- gas-phase dissociative electron attachment e⁻ + ScMe2 → ScMe⁻ + CH3: ωB97M-V//ωB97X-D3(BJ) (remark: not checked against measurements) minimum energy thermochemically required for the reaction at 0 K 1.97 eV
- non-crystalline InGaZnO$_{4}$ formed by cooling at 270 kelvin per picosecond, H atom (neighbours Ga at 1.62 Å (which has 3 O), In at 1.92 Å (4 O); nearest O at 2.53 and 2.53 Å) at an O vacancy holding one H (charge -1; as H on metal; the missing O was bonded to 1 In, 1 Ga and 2 Zn; nearest metals Zn at 1.7 Å, Zn at 1.8 Å, Ga at 1.8 Å, In at 2.6 Å and Zn at 3.3 Å): r2SCAN (remark: such values missed their lab check, which had only other elements; a learned potential made the glass; it may ionize in a larger cell; metals trap two of the electrons, and in HSE06 such forms are almost never as stable as charge +1) ²H C_Q 0.091 MHz, quadrupole asymmetry parameter η 0.10
- amorphous mixed oxide of indium, gallium and zinc in the atomic proportions 1:2:1, Zn atom (bonded to 5 O; 3.47 Å from the defect) at an O vacancy (charge +2; the missing O was bonded to 2 Ga and 1 Zn; nearest metals Zn at 2.2 Å, Ga at 2.3 Å, Ga at 2.6 Å, Zn at 3.3 Å and Zn at 3.5 Å): r2SCAN (remark: not checked against measurements; a learned potential made the glass; without the cell's charged background, about 0.2 eV higher per unit of positive charge; with the core hole its sign may differ) initial-state ΔBE(Zn 1s) vs. the Zn mean in the defect-free film 0.29 eV, initial-state Zn 1s core-level binding energy shift relative to the same atom in the defect-free structure 0.47 eV
- MoP (P$\bar{6}$m2, hexagonal), unsupported nanowire of diameter 0.96 nm with its axis along [0001], made, Mo$_{8}$P$_{8}$ per period, 16 atoms in total: r2SCAN (remark: magnetic here, unlike the bulk, perhaps spuriously; functionals differ widely on its moments) density of states at the Fermi level 0.320 states/(eV atom)
- reactant complex of the gas-phase reaction Al(CH3CH(CH3)O)(CH3)2 + cyclo[NHSiH2NHSiH2] → Al(NHSiH2NHSiH2OCH(CH3)2)(CH3)2, singlet; second reactant: a molecular model of a silazane ring of two Si; surface modeled: silicon nitride: ωB97X-D3(BJ) Al–O distance (bond broken in the reaction) 1.75 Å, Al-O Mayer bond order (bond broken by the reaction) 0.94, Si–N distance (bond broken in the reaction) 1.80 Å, Si-N Mayer bond order (bond broken by the reaction) 0.90, Al–N distance (bond formed in the reaction) 2.02 Å, MBO of the Al–N bond that forms in the reaction 0.51
- polar orthorhombic ZrO$_{2}$ (space group 29) with a cation-site Ce fraction of 6.25%, film orientation (111), biaxial strain +2%, one Zr$_{30}$Ce$_{2}$O$_{64}$ SQS, switching path: uniform, via Pbcm, oxygen through the cation planes: PBEsol (remark: not checked against measurements) ferroelectric switching energy barrier 149.0 meV per formula unit, E$_{reversed}$ − E$_{initial}$ (dopants fixed in place) -5.5 meV per formula unit, ½ΔP on switching, c-axis component 72.3 μC/cm2
- Si–N scission of a water-solvated silicon nitride cluster (Si(NHSiH$_{3}$)$_{3}$-NH$_{2}$) by H$_{3}$PO$_{4}$ in combination with the H$_{3}$O⁺ cation, explicit solvation by 3 extra waters, 1 molar etchant in preassociated form, associative channel: LC-ωPBE-D3(BJ)/SMD//B3LYP-D4 (remark: this method missed its lab check; in ωB97M-V/SMD it lies below a neighboring minimum, so is no barrier from that side) activation free energy from the separated reactants to the first transition state (Si–O bond formation) at 25 °C -18.9 kJ/mol
- NEt3 adsorbed on bare Mo(110), not dissociated, surface concentration 0.89E14 cm-2: rev-vdW-DF2 d$_{min}$(N_ads-Mo_surf) 2.51 Å
- H-covered Cu(110) at a coverage of 22.3 H atoms/nm², starting from the clean surface, removal of one surface atom as Cu(g), 0.72 nm² supercell: rev-vdW-DF2//r²SCAN+rVV10 (remark: not checked against measurements; an upper bound) ΔE$_{rem}$ (minimum over sites found, any ligands supplied by the surface) 3.86 eV
- wurtzite Zn$_{0.67}$Mg$_{0.33}$O alloyed with Sr at 4.17% of the cation sites, 0 GPa, Zn$_{30}$Mg$_{16}$Sr$_{2}$O$_{48}$ quasirandom supercell, single configuration: LDA (remark: not checked against measurements) open-circuit LA velocity along c, v$_{L}$^D 6.66 km s⁻¹
- free-standing (111) slab of polar orthorhombic (Pca21) HfO$_{2}$ with 8 cation layers, P ∥ c, 4 H$_{2}$O(ads) per face, 45 Å² cell: r²SCAN+rVV10 (remark: not checked against measurements) interlayer spacing between cation layers 1 and 2 (numbered from the positively polarized surface) 2.967 Å, interlayer spacing between cation layers 2 and 3 (numbered from the positively polarized surface) 2.962 Å, interlayer spacing between cation layers 3 and 4 (numbered from the positively polarized surface) 2.960 Å, interlayer spacing between cation layers 4 and 5 (numbered from the positively polarized surface) 2.960 Å, interlayer spacing between cation layers 5 and 6 (numbered from the positively polarized surface) 2.962 Å, interlayer spacing between cation layers 6 and 7 (numbered from the positively polarized surface) 2.960 Å
- amorphous mixed oxide of indium, gallium and zinc in the atomic proportions 1:3:2, Ga atom (bonded to 4 O at 1.82 to 1.86 Å), non-defective cell, melt-quench realization 3: HSE06 on r²SCAN geometries (remark: such values missed their lab check; a learned potential made the glass) gallium-71 quadrupolar coupling C_Q -14.2 MHz
- rhombohedral BaTiO$_{3}$, Al at an interstitial site, each chemical potential set to the energy per atom of the pure element: r²SCAN with HSE06 band edges (remark: a lower state may be missing; not checked against measurements) ΔH$_{f}$ (E$_{F}$ = E$_{VBM}$ + E$_{g}$/2) -1.02 eV, ground-state defect charge for E$_{F}$ − E$_{V}$ = E$_{g}$/2 3 e
- alpha-quartz SiO$_{2}$ (P3$_{2}$21, trigonal), complex of B incorporated on the Si sublattice and F incorporated on the O sublattice, charge 0, atom: O with 1 B at 1.37 Å and 1 Si at 1.62 Å, 1.4 Å from the defect: PBEsol ΔSCF on r²SCAN geometries (remark: such values missed their lab check) O 1s core-level shift relative to the perfect crystal -0.06 eV
- gas-phase dissociative electron attachment e⁻ + TiCl2(NEtMe) → TiCl2 + NEtMe⁻: ωB97M-V//ωB97X-D3(BJ) (remark: not checked against measurements) minimum energy thermochemically required for the reaction at 0 K 2.74 eV
- diamond cubic Si (Fd-3m), Au on Si's site next to B on Si's site, charge +1, spin 1/2, about C3v symmetry, nucleus: Si with 4 Si at 2.35 to 2.38 Å, 7.92 Å from the atom with the most spin, mean of 3 alike: HSE06 (remark: sensitive to the k-mesh; rough, as it's sensitive to the k-mesh; the isotropic part lacks core polarization) A$_{iso}$(²⁹Si) -3.36 MHz, ²⁹Si dipolar hyperfine coupling T (A∥ = a$_{iso}$ + 2T) -1.24 MHz